Simulation summary

* (-111)-oriented monoclinic ZrO2 after surface hydroxylation (4.5 × 10¹⁴ OH/cm² in bridging sites), surface Zr atom (bonded to 8 O; 1.9 Å below the adsorbate-free surface's top heavy atom) beside intact adsorbed SiMe3(OEt), coverage 0.75 per nm²: r²SCAN ΔSCF on r²SCAN+rVV10 geometries (remark: its lab check passed, but had no case like this; a bond of the surface opens; less sure for a transition metal in a compound) core-level Zr 3d5/2 binding-energy shift (relative to the substrate's own line) 0.16 eV, initial-state part of the Zr 3d5/2 shift (relative to the substrate's own line) 0.13 eV, final-state (screening) part of the Zr 3d5/2 shift (relative to the substrate's own line) 0.03 eV